Q: What does ωB97M-V//r2SCAN+rVV10 give for the reaction Hf(C2H5)4* → Hf vacancy + Hf(C2H5)4(g) at a top Hf atom (originally bonded to 6 F) on HfF4(100) (1.52 nm² cell) (remark: not checked against measurements)?
A: The desorption energy of the etching product is 1.26 eV.

Task: estimate the HSE06-D3(BJ)//r2SCAN+rVV10 result for the reaction La(acac)* + 2 F* → La vacancy + LaF2(acac)(g) at a top La atom (originally bonded to 9 F) on LaF3(0001) (1.33 nm² cell) (remark: not checked against measurements).
Answer: desorption energy of the etching product 5.54 eV

Task: estimate the HSE06-D3(BJ)//r2SCAN+rVV10 result for the reaction Hf(C2H5)* + 3 F* → Hf vacancy + HfF3(C2H5)(g) at a top Hf atom (originally bonded to 6 F) on (100)-oriented HfF<sub>4</sub> surface (1.52 nm² supercell) (remark: not checked against measurements).
Answer: desorption energy of the etching product 3.38 eV

Task: estimate the rev-vdW-DF2//r2SCAN+rVV10 result for the reaction Hf(NH2)3* + F* → Hf vacancy + HfF(NH2)3(g) at a top Hf atom (originally bonded to already come out onto the surface, 6.3 Å from its site, and has 6 F) on fluorinated monoclinic HfO2(-111), with 18.3 F per nm² (in a rebuilt form of the surface, 1.31 nm² cell) (remark: not checked against measurements; the surface has many rebuilt forms, and lower ones may exist; the surface is metastable, as it has a lower form).
Answer: desorption energy of the etching product 3.35 eV

Task: estimate the rev-vdW-DF2//r2SCAN+rVV10 result for the reaction Al(dmae)3* + 3 H* (on O) → Al vacancy holding 3 H + Al(dmae)3(g) (dmae = 2-dimethylaminoethoxide) at a top Al atom (originally bonded to 3 O) on clean α-Al<sub>2</sub>O<sub>3</sub>(0001) (1.37 nm² supercell) (remark: not checked against measurements; a state may be metastable; crowded by its periodic images).
Answer: desorption energy of the etching product 5.85 eV

Q: What does rev-vdW-DF2//r2SCAN+rVV10 give for the reaction Zn(PEt3)2* + 2 F* → Zn vacancy + ZnF2(PEt3)2(g) at a top Zn atom (originally bonded to 4 F and 1 O) on fluorinated wurtzite ZnO (10-10) surface with an F coverage of 11.9 nm⁻² (1.34 nm² supercell) (remark: not checked against measurements; a state may be metastable; crowded by its periodic images; the surface is metastable, as it has a lower form)?
A: The desorption energy of the etching product is 3.04 eV.

Task: estimate the RPBE//r2SCAN+rVV10 result for the reaction Sc(HCOO)3* + 3 H* (on O) → Sc vacancy holding 3 H + Sc(HCOO)3(g) at a top Sc atom (originally bonded to 5 O) on clean bixbyite Sc<sub>2</sub>O<sub>3</sub>(111) (1.67 nm² supercell) (remark: not checked against measurements; a state may be metastable; the last uptake includes an O atom's return to its site).
Answer: desorption energy of the etching product 2.55 eV

Task: estimate the ωB97M-V//r2SCAN+rVV10 result for the reaction Zr(OiPr)2* + 2 F* → Zr vacancy + ZrF2(OiPr)2(g) at a top Zr atom (originally bonded to 6 F) on β-ZrF4(100) (1.54 nm² cell) (remark: not checked against measurements; a state may be metastable).
Answer: desorption energy of the etching product 4.28 eV

Q: What does HSE06-D3(BJ)//r2SCAN+rVV10 give for the reaction Mg(Me2amd)* + Cl* → Mg vacancy + MgCl(Me2amd)(g) (Me2amd = N,N'-dimethylacetamidinate) at a top Mg atom (originally bonded to 5 Cl) on (10-14)-oriented MgCl<sub>2</sub> surface (1.56 nm² supercell) (remark: not checked against measurements)?
A: The desorption energy of the etching product is 3.17 eV.

Q: What does RPBE//r2SCAN+rVV10 give for the reaction Fe(PMe3)2* + 2 Cl* → Fe vacancy + FeCl2(PMe3)2(g) at a top Fe atom (originally bonded to 5 Cl) on (10-14)-oriented FeCl<sub>2</sub> surface (1.50 nm² supercell) (remark: not checked against measurements; includes a rearrangement of the surface; its electronic state is in doubt; the vacancy's form may be peculiar to r2SCAN+rVV10)?
A: The desorption energy of the etching product is -1.49 eV.

Q: What does ωB97M-V//r2SCAN+rVV10 give for the reaction In(hfac)* + 2 F* → In vacancy + InF2(hfac)(g) at a top In atom (originally bonded to 3 O and 3 F) on fluorinated (111) facet of bixbyite In<sub>2</sub>O<sub>3</sub> carrying 3.4 F per square nanometre (1.78 nm² supercell) (remark: not checked against measurements; a state may be metastable)?
A: The desorption energy of the etching product is 5.96 eV.

Q: What does r2SCAN+rVV10 give for the reaction Zn(NMe3)* + 2 Cl* → Zn vacancy + ZnCl2(NMe3)(g) at a top Zn atom (originally bonded to 4 Cl) on (100) crystal face of the δ form of ZnCl<sub>2</sub> (1.82 nm² supercell) (remark: not checked against measurements)?
A: The desorption energy of the etching product is 2.34 eV.

Task: estimate the ωB97M-V//r2SCAN+rVV10 result for the reaction Al(CH3)* + 2 F* → Al vacancy + AlF2(CH3)(g) at a top Al atom (originally bonded to 5 F) on α-AlF3(11-20) (1.39 nm² cell) (remark: not checked against measurements).
Answer: desorption energy of the etching product 3.97 eV

Q: What does ωB97M-V//r2SCAN+rVV10 give for the reaction ZnCl2* → ZnCl2(g) at the added Zn atom (originally bonded to 5 F) on ZnF<sub>2</sub>(110) with one added ZnF<sub>2</sub> unit (1.65 nm² supercell) (remark: not checked against measurements)?
A: The desorption energy of the etching product is 1.82 eV.

Q: What does ωB97M-V//r2SCAN+rVV10 give for the reaction Sc(PMe3)2* + 3 F* → Sc vacancy + ScF3(PMe3)2(g) at a top Sc atom (originally bonded to 5 F) on ScF<sub>3</sub>(100) at its fivefold site (1.62 nm² supercell) (remark: not checked against measurements; a state may be metastable; includes a rearrangement of the surface; the vacancy's form may be peculiar to r2SCAN+rVV10)?
A: The desorption energy of the etching product is 4.25 eV.

Q: What does ωB97M-V//r2SCAN+rVV10 give for the reaction Hf(hfac)* + 3 F* → Hf vacancy + HfF3(hfac)(g) at a top Hf atom (originally bonded to 6 F) on amorphous-phase HfOF<sub>2</sub> (1.39 nm² supercell) (remark: not checked against measurements; a state may be metastable; one site of one small amorphous model)?
A: The desorption energy of the etching product is 3.27 eV.

Task: estimate the RPBE//r2SCAN+rVV10 result for the reaction Mn(acac)2* + 2 H* (on O) → Mn vacancy holding 2 H + Mn(acac)2(g) at a top Mn atom (originally bonded to 5 O) on (100)-oriented MnO with a clean surface (1.35 nm² supercell) (remark: not checked against measurements; a state may be metastable; a structure isn't fully relaxed).
Answer: desorption energy of the etching product -0.22 eV

Task: estimate the HSE06-D3(BJ)//r2SCAN+rVV10 result for the reaction Ga(CH3COO)2* + F* → Ga vacancy + GaF(CH3COO)2(g) at a top Ga atom (originally bonded to 3 F and 2 O) on (010) surface of fluorinated β-Ga<sub>2</sub>O<sub>3</sub>, 11.6 F atoms/nm² (1.37 nm² supercell) (remark: not checked against measurements; a state may be metastable; the surface is metastable, as it has a lower form).
Answer: desorption energy of the etching product 5.49 eV

Task: estimate the r2SCAN+rVV10 result for the reaction Ni(CH3)* + F* → Ni vacancy + NiF(CH3)(g) at a top Ni atom (originally bonded to 5 F) on NiF2(110) (1.20 nm² cell) (remark: not checked against measurements).
Answer: desorption energy of the etching product 4.61 eV

Q: What does rev-vdW-DF2//r2SCAN+rVV10 give for the reaction Ga* + 3 F* → GaF3(g) at the added Ga atom (originally bonded to 6 F) on GaF<sub>3</sub>(01-12) with one added GaF<sub>3</sub> unit (2.01 nm² supercell) (remark: not checked against measurements)?
A: The desorption energy of the etching product is 2.16 eV.

Task: estimate the ωB97M-V//r2SCAN+rVV10 result for the reaction Co(CH3CN)* + 2 Cl* → Co vacancy + CoCl2(CH3CN)(g) at a top Co atom (originally bonded to 5 Cl) on (10-14)-oriented CoCl<sub>2</sub> surface (1.49 nm² supercell) (remark: not checked against measurements).
Answer: desorption energy of the etching product 3.06 eV

Task: estimate the r2SCAN+rVV10 result for the reaction Ni(hfac)2* → Ni(hfac)2(g) at the added Ni atom (originally bonded to 4 Cl) on NiCl2(10-14) with one added NiCl2 unit (1.44 nm² cell) (remark: not checked against measurements; a structure isn't fully relaxed; another spin state is close in energy; crowded by its periodic images).
Answer: desorption energy of the etching product 1.64 eV

Task: estimate the HSE06-D3(BJ)//r2SCAN+rVV10 result for the reaction Y(C2H5)2* + F* → Y vacancy + YF(C2H5)2(g) at a top Y atom (originally bonded to 8 F) on YF3(010) (1.66 nm² cell) (remark: not checked against measurements).
Answer: desorption energy of the etching product 5.56 eV

Q: What does rev-vdW-DF2//r2SCAN+rVV10 give for the reaction Cu(acac)2* → Cu vacancy + Cu(acac)2(g) at a top Cu atom (originally bonded to 4 Cl) on (001)-oriented CuCl<sub>2</sub> surface (1.67 nm² supercell) (remark: not checked against measurements; a lower magnetic state may exist; a state is an ion pair, not a neutral adsorbed molecule; a state may be metastable; an electron also moves, which the equation doesn't show; its electronic state is in doubt)?
A: The desorption energy of the etching product is 1.78 eV.